Calculations on rhombohedral Ba₄Pd₄Li₃AgZn₄ [R3m] with HSE06 yield a volume of 25 Å³ per atom.
Calculations on an atomically thin sheet of monoclinic Hf₂Zr₂VSe₁₀ [C2/m] (2 layers) with SOGGA yield a density of states within about 0.2 eV of the Fermi level of 0.365 states/eV per atom, a spin polarisation near the Fermi level of 82.36 % and a largest spin moment on one atom of 1.210 μB.
Calculations on a substitutional Pt impurity at the Sn site (Pt_Sn) in tetragonal CoSn₂ [I4/mcm] (1 in 16) with r²SCAN yield a density of states within about 0.4 eV of the Fermi level of 0.613 states/eV per atom.
With r²SCAN, we obtain for a neutral Mn vacancy (Vac_Mn) in cubic V₃Mn [Pm3̄n] (32-atom cell, V-rich) a defect formation energy of 2.7 eV.
Calculations on a neutral S vacancy (V_S) (site 1 of 2) in triclinic Ge₈S₃Se₅ [P1] (32-atom cell) with HSE06 yield a theoretical widest gap near the Fermi level of 0.871 eV and a theoretical gap between filled and empty levels of 0.871 eV.
With HSE06, we obtain for a substitutional Ni impurity at the Hf site (Ni_Hf) in CdI2-type HfTe₂ (1 in 9) a density of states within about 0.4 eV of the Fermi level of 0.218 states/eV per atom.
Calculations on hexagonal ZrPd₂Sb(101̄0) [P6₃/mmc] (3.8 Å film) with r²SCAN yield a work function of 3.9 eV.
Calculations on a substitutional Zn impurity at the Mn site (Zn_Mn) in Cu3Au-type MnNi₃ (1 in 8) with SevenNet-0 (machine-learned potential) yield a substitution energy of 0.1 eV.
With EAM (force field), we obtain for tetragonal Fe₃Co₂ [I4/mmm] (remark: without LO-TO splitting) a top optical phonon of 283 cm⁻¹.
Calculations on monoclinic Ge₈Si₅C₃ [Cm] with BEEF-vdW yield a density of states within about 0.4 eV of the Fermi level of 0.103 states/eV per atom.
With r²SCAN, we obtain for a neutral Te vacancy (V_Te) (site 3 of 3) in rhombohedral MgCd₃SeTe₃ [R3m] (32-atom cell, from the pure elements) a defect formation energy of 3.0 eV.
With PBEsol, we obtain for a substitutional N impurity at the O site (N_O) in cubic Sc₆Al₂O [Fm3̄m] (1 in 4) a density of states within about 0.4 eV of the Fermi level of 0.908 states/eV per atom.
With PET-MAD-S 1.6 (machine-learned potential), we obtain for BaMg2AgZn [I4mm] a volume of 26 Å³ per atom.
With HSE12, we obtain for the (110) surface of InGa2AlSe6 [C2/c] (8.4 Å film) a theoretical band gap of 2.5 eV.
With LDA, we obtain for Mo₂GaC MAX phase(101̄0) (13.1 Å film) a work function of 4.5 eV.
Calculations on a substitutional Ge impurity at the As site (Ge_As) (site 4 of 4) in triclinic BiAs₂S₄ [P1] (1 in 8) with HSE06 yield a theoretical widest gap near the Fermi level of 0.935 eV and a theoretical gap between filled and empty levels of 0.000 eV.